Calculated properties

intermetallic Sc2Pt4ZnCd [Cmmm, #65]
functional: rSCAN
remark: doubtful: it includes the strain energy of another functional's geometry
ΔEf: -0.98 eV/atom